Simulation summary

Formula; Symmetry; System; Functional; Remark; Result
TiSi₂O₆; No. 5; -; HSE06; -; computed smallest direct gap 6.084 eV
AsNbO4; Pna21; +1.6% uniaxial strain along [001]; PBEsol; -; computed smallest direct gap 2.852 eV
CaLa₂TiO₆; No. 14; +1.5% [010] uniaxial strain; MACE-MPA-0 (machine-learned potential); -; volume 13.9 Å³ per atom
A15 niobium-germanium; -; -; r2SCAN; doubtful: the average over energy may be far from the value at the Fermi level itself, and can even change the other way; density of states within about 0.2 eV of the Fermi level 1.347 states/eV per atom